DFT results

Within LAK on r2SCAN+rVV10 geometries, HfS2 (P-3m1) with P on 1.04% of the S sites (3.1×10²⁰ cm⁻³) (layered crystal in bulk form, neutral dopant superlattice, r2SCAN+rVV10 cell parameters of the undoped host, SOC excluded) (remark: not checked against measurements) is found to have a calculated mean energy of the minority-spin impurity band in the gap (above the valence band edge) of 0.65 eV, a calculated bottom of the minority-spin impurity band in the gap (above the valence band edge) of 0.63 eV, a calculated top of the minority-spin impurity band in the gap (above the valence band edge) of 0.67 eV, a filling of the minority-spin impurity band in the gap of 0.0 %, a share on P of the minority-spin impurity band in the gap of 35 % and a share on P's neighbors of the minority-spin impurity band in the gap of 23 %.

Within DFT (r2SCAN), MgZnO2 (Pmc21) with Sb on 12.5% of the Mg sites (2.6×10²¹ cm⁻³) (ordered alloy, periodic array of neutral dopants, at the undoped r2SCAN lattice, site symmetry m, no spin-orbit coupling) (remark: not checked against measurements; the host is distorted throughout the cell; another form is close in energy, and other methods may prefer it) is found to have a calculated mean energy of the minority-spin impurity band in the gap (above the valence band edge) of 0.75 eV, a calculated bottom of the minority-spin impurity band in the gap (above the valence band edge) of 0.46 eV, a calculated top of the minority-spin impurity band in the gap (above the valence band edge) of 0.85 eV, a filling of the minority-spin impurity band in the gap of 100 %, a share on Sb of the minority-spin impurity band in the gap of 24 % and a share on Sb's neighbors of the minority-spin impurity band in the gap of 57 %.

Within HSE06 on r2SCAN geometries, carbon-doped AlSb (F-43m) with a dopant concentration of 5.4×10²⁰ atoms/cm³ (3.12% of the aluminum replaced) (regular array of uncharged dopant atoms, r2SCAN+rVV10-optimized cell of the undoped host, spin-orbit effects omitted) (remark: not checked against measurements) is found to have a calculated mean energy of the minority-spin impurity band in the gap (above the valence band edge) of 1.10 eV, a calculated bottom of the minority-spin impurity band in the gap (above the valence band edge) of 0.72 eV, a calculated top of the minority-spin impurity band in the gap (above the valence band edge) of 1.19 eV, a filling of the minority-spin impurity band in the gap of 0.0 %, a share on C of the minority-spin impurity band in the gap of 16 % and a share on C's neighbors of the minority-spin impurity band in the gap of 44 %.

O-doped GaP (F-43m, 6.25% of P sites substituted, 1.5×10²¹ cm⁻³) (periodic dopants in charge state q = 0, undoped lattice parameters from r2SCAN, w/o SOC) was studied in HSE06 on r2SCAN geometries (remark: not checked against measurements), where its calculated mean energy of the minority-spin impurity band in the gap (above the valence band edge) equals 1.86 eV, its calculated bottom of the minority-spin impurity band in the gap (above the valence band edge) equals 1.20 eV, its calculated top of the minority-spin impurity band in the gap (above the valence band edge) equals 2.02 eV, its filling of the minority-spin impurity band in the gap equals 25 %, its share on O of the minority-spin impurity band in the gap equals 8 % and its share on O's neighbors of the minority-spin impurity band in the gap equals 39 %.